Q: What does AM05 give for a Rh-for-Ru substitution (Rh_Ru) in RuCuAl in F-43m (substitution level 1/8) (remark: doubtful)?
A: The net spin moment of the cell is 0.140 μB and the largest spin moment on one atom is 0.017 μB.

Q: What does MACE-MPA-0 (machine-learned potential) give for Si substituting for Sb in CdInSbTe in R3m (1 in 7)?
A: The substitution energy is 1.0 eV.

Task: estimate the HSE06 result for the (101) surface of Fe8Sn in I4/mmm (12.9 Å film).
Answer: work function 3.8 eV

Task: estimate the HISS+SOC result for the (100) surface of CsGaH4 in Pnma (9.9 Å film).
Answer: electron affinity 1.0 eV

Q: What does r²SCAN give for a Cu-for-Co substitution (Cu_Co) (next to 4 Al, 4 Co and 4 Ta) in Ta2Co3Al3 in P-4m2 (substitution level 1/12) (remark: doubtful: it includes the strain energy of another functional's geometry)?
A: The substitution energy is 0.1 eV.

Task: estimate the PBEsol+D3(BJ) result for Mg2HgZnS4 in P3m1.
Answer: computed widest gap near the Fermi level 1.246 eV and computed gap between filled and empty levels 1.246 eV

Q: What does HSE03 give for Rh4Ni2In2BC in I4/mmm?
A: The bulk modulus is 214 GPa.

Q: What does r2SCAN+D3(BJ)-ATM give for the (110) surface of Zr3NbCu2 in P4/mmm (9.3 Å film)?
A: The surface energy is 1.9 J/m².

Q: What does SevenNet-0 (machine-learned potential) give for the (100) face of RbMgBi in P4/nmm (d_slab = 7.4 Å)?
A: The surface energy is 0.3 J/m².

Q: What does PBEsol give for a Sb-for-Ta substitution (Sb_Ta) (site 1 of 2) in Ta3PbS6 in P63/mcm (substitution level 1/12)?
A: The substitution energy is 4.7 eV.

Task: estimate the r2SCAN+SOC result for an Al-for-Ge substitution (Al_Ge) in SrAgCuGe2 in I-4m2 (dopant: Al, 10%).
Answer: density of states within about 0.4 eV of the Fermi level 0.328 states/eV per atom

Q: What does PBEsol give for the (010) face of Ca2ScBiO6 in P21/c (d_slab = 11.5 Å)?
A: The surface energy is 1.2 J/m².

Q: What does r²SCAN give for the (10-10) face of CoSnF6 in R-3 (d_slab = 7.6 Å)?
A: The computed band gap is 0.7 eV.

Task: estimate the PBEsol result for a Co-for-Ta substitution (Co_Ta) in Ta2GaC MAX phase in P63/mmc (substitution level 1/16).
Answer: substitution energy 2.0 eV

Q: What does r²SCAN give for a Co-for-Ag substitution (Co_Ag) in AgNCO in R-3 (dopant: Co, 16.7%)?
A: The net spin moment of the cell is 2 μB and the largest spin moment on one atom is 1.846 μB.

Q: What does r2SCAN+SOC give for the (100) face of IrAu2Zn5 in I4/mmm (d_slab = 10.0 Å) (remark: doubtful: it includes the strain energy of another functional's geometry)?
A: The surface energy is 1.3 J/m².

Q: What does HSE06 give for the (100) face of SrLaCo in Cmcm (d_slab = 7.8 Å) (remark: doubtful)?
A: The work function is 2.6 eV.

Task: estimate the PBEsol result for Mn4RhCo3 in I4/mmm.
Answer: bulk modulus 219 GPa

Task: estimate the PBEsol result for the (11-20) surface of Sc4RhInGa2 in R-3m (4.7 Å film).
Answer: density of states within about 0.2 eV of the Fermi level 1.007 states/eV per atom

Q: What does vdW-DF-cx give for MgZnGa2Al2O8 in Imm2?
A: The energy of mixing from ZnGaAlO4 and MgGaAlO4 in the Imma structure is -1.350 meV/atom.

Task: estimate the r²SCAN result for the (010) face of FeCoSi in Pnma (d_slab = 5.6 Å).
Answer: net magnetic moment 1.2 μB per atom

Task: estimate the rVV10 result for Zr2NbMoS8 in Imm2.
Answer: density of states within about 0.4 eV of the Fermi level 0.353 states/eV per atom

Q: What does r²SCAN give for the neutral Mo vacancy (V_Mo) in MoIrCo3Ni3 in P-4m2 (cell size N_atoms = 32)?
A: The mean outward shift of the defect site's first shell of neighbours is -0.035 Å and the largest shift of a host atom is 0.079 Å.

Task: estimate the HSE06 result for the (110) face of ScTiPd2 in P4/mmm (d_slab = 6.7 Å).
Answer: density of states within about 0.2 eV of the Fermi level 0.510 states/eV per atom